formula	symmetry	system	theory	remark	substitution energy [eV]
W3MoSi8	#47	indium replacing silicon (next to 5 Si and 5 W), 1 out of 16	r2SCAN meta-GGA	doubtful: it includes the strain energy of another functional's geometry	2.49
In4N3P	#215	sulfur replacing phosphorus, 1 out of 4	DFT-LDA	doubtful: it includes the strain energy of another functional's geometry	-1.48
SiGe	#187	indium replacing silicon, 1 out of 18	GGA-PBE	-	0.89
RuIrO4	#113	aluminum replacing ruthenium, 1 out of 4	MACE-MPA-0 (machine-learned potential)	-	-4.06